Calculations on orthorhombic CoHf2Ir3Si4 (No. 21) with DFT-PBE yield a density of electronic states g(E) within roughly 0.2 eV on either side of the Fermi level of 0.421 states/eV per atom.